DFT (r2SCAN) predicts that a rhombohedral Ru3Zr2Sb2(01-12) slab [R3m] (Ru termination above 2 Zr, from the bulk band edges) has an electron affinity χ of 2.93 eV. hybrid DFT (HSE06) gives a monoclinic Sn5O6(100) slab [P2_1/c] (Sn termination above O, O, Sn and O, from the bulk band edges) an electron affinity χ of 3.02 eV.